{"compound": "α-cristobalite SiO2(101) with 4.9 single silanols per nm²", "system": "band of the O-H stretch of weakly hydrogen-bonded OH bonded to Si (the lower in wavenumber of 2 such; one mode per cell) at the reacting site before the step Hf-O-H* + HfCl4 → Hf-O-HfCl3* + HCl (earlier: HfCl4 binds at O-H and loses Cl as HCl, then H2O replaces the grafted group's Cl with OH, releasing HCl (three times)), 1.6 nm² cell", "method": "r2SCAN+rVV10", "remark": "such values missed their lab check in r2SCAN+rVV10; rough for a hydrogen-bonded group", "anharmonic wavenumber estimated from a Morse potential [1/cm]": 3484}